a-InGaO (In:Ga = 3:1), In atom (bonded to 4 O; 3.26 Å from the defect) at an O vacancy holding two H (charge +2; as one H on metal and a hydroxyl; the missing O was bonded to 2 In and 2 Ga; nearest metals Ga at 1.8 Å, In at 2.4 Å, Ga at 2.4 Å, In at 2.4 Å and Ga at 3.4 Å) by LAK on r²SCAN geometries (remark: such values missed their lab check, which had only other elements; a learned potential made the glass) -> ¹¹⁵In quadrupole coupling C_Q (eQV_zz/h) 157 MHz
α-cristobalite SiO$_2$(101) with a single-silanol density of 4.9 nm⁻², band of the antisymmetric Si-O stretch of O bonded to Mg and two Si (one mode per cell) at the reacting site after the step Mg-O-H* + HfCl4 → Mg-O-HfCl3* + HCl (earlier: MgCp2 binds at O-H and loses Cp as CpH, then H2O replaces the grafted group's Cp with OH, releasing CpH), 1.6 nm² surface cell by GGA-PBEsol (remark: such values missed their lab check in r2SCAN+rVV10; the product may have lower forms) -> harmonic vibrational frequency 988 1/cm
the reactant complex of the gas-phase oxidative addition RhH(PF3)3 + HI → RhH2I(PF3)3, singlet by PW6B95-D3(BJ)//ωB97X-D3(BJ) (remark: not checked against measurements) -> H(298 K) − ΣH(free reactants, 298 K) -38.8 kJ mol⁻¹
gaseous ZnMe(dmae), name: (2-dimethylaminoethoxo)(methyl)zinc by binary-encounter-Bethe (BEB) theory on Hartree-Fock orbitals with an ωB97M-V threshold (remark: this method missed its lab check) -> maximum total EI cross section 19.3 Å²
the reactant complex of the gas-phase oxidative addition IrCp + H2O → IrHCp(OH), triplet by ωB97M-V//ωB97X-D3(BJ) (remark: not checked against measurements; strong spin-orbit coupling is left out) -> H(298 K) − ΣH(free reactants, 298 K) -93.0 kJ mol⁻¹
(0001) surface of LaF$_3$, ligand transfer F* + MoO2Cl2 → Cl* + MoO2FCl, which hands Cl to a top La atom (originally bonded to 9 F), 1.33 nm² supercell by HSE06-D3(BJ)//r²SCAN+rVV10 (remark: not checked against measurements) -> E$_{ads}$ before reaction (negative = bound) -1.46 eV
a shorted capacitor of polar (Pca21) HfO2 (111) between Ru(0001) electrodes, 6 cation planes thick, hcp Ru strained to fit the film, abrupt single-domain model, polarization counted from cubic fluorite, with 1/2 H added for each outermost cation at its top interface, polarized away from the top interface by PBEsol on r²SCAN+rVV10 geometries (remark: not checked against measurements) -> internal electric field along the film normal (positive along the polarization) 0.6 MV/cm
MoO$_2$Cl$_2$/F-covered AlN(0001), 3 F per 4 top Al, coverage 1.00 × 10¹⁴ cm⁻², molecular state by r²SCAN+rVV10 (remark: the slab has an unscreened polarization field; a bond of the surface opens) -> energy cost of deforming the surface to its adsorbed geometry 1.28 eV, E$_{def}$(adsorbate) 0.53 eV, interaction energy of adsorbate and substrate frozen in their adsorbed geometries -4.94 eV, dispersion component of the adsorption energy from the nonlocal correlation functional -0.38 eV, change in zero-point vibrational energy on adsorption 0.06 eV, maximum harmonic frequency of the adsorbate 947 1/cm
cadmium(II) selenide (P6$_3$mc), N substituting for Se at the I2 intrinsic stacking fault on (0001), charge state -1 by PBEsol on rescaled r²SCAN geometries (VASP) (remark: not checked against measurements; uncertain by about 0.01 eV from the potential step across the fault) -> dopant segregation energy at the site closest to the fault plane, taken from the side of the polar fault with the lower dopant energy, negative values meaning segregation is favored 0.025 eV, minimum segregation energy over sites near the planar fault, for the side of the polar fault on which the defect has the lower energy, negative if bound to the fault 0.009 eV
hexagonal gallium(III) nitride, As–F complex (As$_\text{N}$–F$_\text{N}$), total spin moment of 0 μB in the +2 charge state and 1 μB in the +1 charge state, with a metastable structure in the +2 charge state by r²SCAN (remark: one charge is never the lowest (negative U); from an extrapolated curve; such barriers missed their lab check, and real ones can be far lower) -> classical barrier for electron capture at charge state +2 (configuration-coordinate diagram) 0.10 eV, Marcus barrier for electron capture in charge state +2 0.10 eV, Marcus hole-capture barrier, q = +1 0.07 eV
a 2-atom In cluster on bare C54-TiSi2(001), lowest form found, unreacted with the surface by r²SCAN+rVV10 (remark: this method missed its lab check; rests on an intact structure that is metastable against reacting with the surface; the thin slab distorts; the surface is metastable, as it has a lower form) -> energy gain per atom on clustering of isolated adatoms (positive if clustering is favorable) 0.25 eV, detachment energy of one atom to an isolated adatom 0.49 eV, E$_b$/n relative to isolated gas-phase atoms (positive = bound) 2.81 eV
Mo atom dissolved interstitially in amorphous Zr$_2$Al$_2$O$_7$, q = +3, midgap Fermi level, mean over the most stable site in each supercell by r²SCAN+rVV10 on r²SCAN geometries (remark: not checked against measurements; a learned potential made the glass) -> E$_{sol}$ (ref. bulk Mo) 0.38 eV
bare Ge(100), with buckled dimers (p(2×2)), Cl atom (bonded to B, and to Ge of the surface) of intact adsorbed BCl3, coverage 0.78 per nm² by PBEsol ΔSCF on r²SCAN+rVV10 geometries (remark: its lab check passed, but had no case like this; partly dissociated, with a bond stretched by over 18%; at best metastable, as a reacted form is lower) -> Cl 2p3/2 core-level binding energy (CLBE, from the surface's pre-adsorption vacuum level, aligned to one measured peak) 203.55 eV
bulk InSb (F-43m) in which 3.12% of the antimony sites are occupied by oxygen (impurity density 4.5×10²⁰ cm⁻³), periodically repeated neutral impurity, at the pure host's r2SCAN+rVV10 lattice constants, SOC not included by TASK on r²SCAN geometries (remark: not checked against measurements; its carriers are neither clearly free nor bound) -> zone-folding-corrected conduction-band group velocity relative to the undoped band's, at the Fermi level that one electron per dopant would give 0.73, spectral weight of the unfolded conduction band at the level corresponding to one electron per dopant 58 %, site-projected CB weight on O (at the filling level for 1 electron/dopant) 2.0 %, pre-doping CB weight on the replaced atom at E$_F$ for 1 e⁻ per dopant 1.6 %
TaN(001)/m-HfO$_2$(001)/TaN(001) stack, O atom (bonded to 2 Hf at 1.90 to 1.95 Å with an angle of 140°; 2.5 Å from the defect's centre; 2.7 Å into the monoclinic HfO2(001) from the electrode's outer plane) at an O vacancy (1.9 Å into the monoclinic HfO2(001) from the electrode's outer plane) in a stack by r²SCAN (remark: one small model of the interface; the stack has a lower, rebuilt form; atoms move off their sites) -> oxygen net charge from Bader partitioning of the ground-state density -1.26 e, number of extra electrons on the core-ionised atom in bands within approximately 1 eV of the Fermi level 0.00
monolayer α-In$_2$Se$_3$-type Ga$_2$SeTe$_2$ whose planes run Se, Ga, Te, Ga, Te from the bottom, top-tetrahedral reversed form strained to the lattice of the bottom-tetrahedral polar form by r²SCAN+rVV10 (remark: not checked against measurements; the polar form is unstable) -> calculated electronic band gap 0.5 eV